P at the Σ13 (320)[001] STGB in fcc Cu, one solute per 0.69 nm² of GB, occupying the Cu site that is most compressed by DFT (r2SCAN) (remark: this method missed its lab check) => segregation energy relative to a substitutional site in bulk Cu (negative = favorable segregation) -0.80 eV